Calculated properties

1. ordered Mg₀.₄Zn₀.₆O in R3m, neutral V_{Zn} defect (site 2 of 3), 30-atom supercell: DFT (r2SCAN) net magnetic moment of the simulation cell (spin only) 2 μ_B, maximum local spin moment 0.366 μ_B
2. L10 NiFe in P4/mmm, (110) surface, 14.0 Å film: DFT (PBEsol) DOS within ~0.2 eV of E_F 0.801 states/eV per atom, spin polarization P close to the Fermi level -53.09 %, maximum local spin moment 2.909 μ_B
3. ordered PbSe₀.₆Te₀.₄ in C2/m, (100) surface plane, slab thickness = 12.7 Å: DFT-LDA ionization potential 5.03 eV
4. B2 ZrRu in Pm-3m, neutral H interstitial, 32-atom cell: r2SCAN+D3(BJ)-ATM DOS within ~0.4 eV of E_F 0.333 states/eV per atom
5. AlCl₃ in C2/m, neutral Oᵢ defect, -1.5% biaxial strain in the (001) plane, 32-atom supercell: PBE+D3(BJ) maximum host-atom displacement 0.995 Å
6. IrPtSi₂ in P2₁/m, neutral Pt_{Ir} defect, pure-element reservoirs, 32-atom supercell: PET-OMAD-S (machine-learned potential) formation energy 0.00 eV
7. TiTaC2 in R-3m, (11-20) surface, 9.3 Å film: DFT (PBE) (remark: doubtful: it includes the strain energy of another functional's geometry) specific surface energy 3.69 J m-2
8. W6Cr7 in R-3m, (10-11) surface, 4.1 Å film: DFT (PBE) (remark: doubtful) specific surface energy 3.42 J m-2
9. ordered Ga₀.₇₅Al₀.₂₅As in P3m1, (11-20) surface plane, slab thickness = 10.0 Å: DFT (PBEsol) electron affinity 3.98 eV
10. TiSiC₂ in R3m, (11-20) surface plane, slab thickness = 4.8 Å: DFT (PBEsol) avg. NN distance r_NN 1.875 Å, slab thickness between the outermost nuclei 3.334 Å, minimum distance between any two atoms 1.804 Å
11. ZnSn₃O₄ in I4mm, sheet, 2L: PBE+D3(BJ) electron effective mass 0.87 mₑ
12. RuCoNi in P2₁/m, (010) surface plane, slab thickness = 6.4 Å: vdW-DF (remark: doubtful: it includes the strain energy of another functional's geometry) specific surface energy 2.43 J m-2